DFT results

1. hydrogen-occupied oxygen vacancy (one H) in a-In-Si-Zn-O, metal atomic ratio In:Si:Zn = 3:1:2, n = 11 electron-trap sites, EF = E_CBM: HSE06 (relaxed in HSE06) (remark: a learned potential made the glass; not checked against measurements) share of sites whose stable charge is +1 100 %